Computed values

compound, system, method, remark, "Fermi level, counted upwards from the conduction band minimum, at which the ion takes two electrons and parts into a neutral O vacancy and a distant ion (charge +1) [eV]"
Cl on O's site in amorphous In-Zn oxide (In:Zn = 2:1), "at an O site originally bonded to In at 2.11 Å, In at 2.14 Å, In at 2.16 Å, Zn at 2.39 Å", DD-PBE0, a learned potential made the glass; not checked against measurements; one site in one model, 0.67
Cl_O in amorphous In-Ga-Zn-O (In:Ga:Zn = 2:1:1), "local environment of the original O: Ga–O 1.86 and 1.88 Å, Zn–O 2.10 Å, In–O 2.14 Å", r2SCAN, a learned potential made the glass; not checked against measurements; one site in one model, 0.24
F_O in a-Ga2O3, "at the oxygen site whose three bonds to gallium measured 1.79, 1.86 and 1.98 Å before defect formation", HSE06 (relaxed in HSE06), a learned potential made the glass; not checked against measurements; one site in one model, -0.45
F-for-O substitution in amorphous Ga-Zn oxide with 5 Ga to every 1 Zn, in place of an O atom that had two Ga neighbors at 1.84 and 1.86 Å and one Zn neighbor at 2.03 Å, r2SCAN, a learned potential made the glass; not checked against measurements; one site in one model; it settled at another place or with other bonds, 0.09
"fluorine-on-oxygen substitutional defect in InGaZnO4 (amorphous, 3 K/ps cooling)", "at the oxygen site whose three bonds to indium measured 2.06, 2.09 and 2.10 Å before defect formation", HSE06, a learned potential made the glass; not checked against measurements; one site in one model, 0.44
F_O in amorphous In-Ga-Zn-O (In:Ga:Zn = 1:3:2), "at the oxygen position bound to gallium at 1.86, 1.87 and 2.19 Å and to indium at 2.30 Å before defect formation", HSE06, a learned potential made the glass; not checked against measurements; one site in one model, 0.11
Cl-for-O substitution in amorphous In-Ga oxide with 1 In to every 2 Ga, "at the oxygen site whose three bonds to gallium measured 1.86, 1.87 and 2.06 Å before defect formation", HISS, a learned potential made the glass; not checked against measurements; one site in one model; includes a lasting rearrangement of the glass, 0.54
F on O's site in amorphous In-Ga-Zn oxide (In:Ga:Zn = 2:3:1), "at an O site originally bonded to Ga at 1.84 Å, Ga at 1.85 Å, In at 2.16 Å", HISS, a learned potential made the glass; not checked against measurements; one site in one model, 0.20
Cl-for-O substitution in amorphous Ga-Zn oxide with 2 Ga to every 1 Zn, "at the oxygen site whose three bonds to gallium measured 1.87, 1.90 and 1.94 Å before defect formation", HSE06 (relaxed in HSE06), a learned potential made the glass; not checked against measurements; one site in one model, -0.17
F_O in amorphous In-Ga-Zn-O (In:Ga:Zn = 1:1:4), "at the oxygen position bound to zinc at 1.87, 1.92 and 1.93 Å and to indium at 2.24 Å before defect formation", HSE06 (relaxed in HSE06), a learned potential made the glass; not checked against measurements; one site in one model, 0.10
F-for-O substitution in amorphous In-Ga oxide with 3 In to every 1 Ga, "at the oxygen site whose three bonds to indium measured 2.14, 2.19 and 2.28 Å before defect formation", HSE06 (relaxed in HSE06), a learned potential made the glass; not checked against measurements; one site in one model, 0.93
F-for-O substitution in amorphous In-Ga oxide with 1 In to every 5 Ga, "at the oxygen site whose three bonds to gallium measured 1.80, 1.85 and 1.95 Å before defect formation", r2SCAN, a learned potential made the glass; not checked against measurements; one site in one model, 0.11
F on O's site in amorphous In-Zn oxide (In:Zn = 1:1), "at an O site originally bonded to Zn at 1.95 Å, In at 2.07 Å, Zn at 2.08 Å, In at 2.14 Å", HSE06 (relaxed in HSE06), a learned potential made the glass; not checked against measurements; one site in one model, 0.58
Cl_O in amorphous In-Ga-Zn-O (In:Ga:Zn = 1:4:1), site mean, DD-PBE0, "a learned potential made the glass; not checked against measurements; the sites that gave a value needn't be typical; some of the neutral vacancies are shallow in r2SCAN, and may ionise in a larger cell", -0.16
F_O in amorphous In-Ga-Zn-O (In:Ga:Zn = 1:2:1), "first shell of the O site before the defect is introduced: Ga at 1.85 Å, Zn at 1.94 Å, In at 2.27 Å", HSE06, a learned potential made the glass; not checked against measurements; one site in one model, 0.45
F_O in amorphous In-Ga-Zn-O (In:Ga:Zn = 1:3:6), "on the O site with neighbors In (2.12 Å), Zn (2.15 Å), In (2.29 Å) and In (2.41 Å) in the pristine host", HSE06, a learned potential made the glass; not checked against measurements; one site in one model, 0.41